When InBi [F-43m] is calculated with DFT-r2SCAN (remark: doubtful: it includes the strain energy of another functional's geometry), the total-energy difference E − E_Immm is -94.11 meV per atom.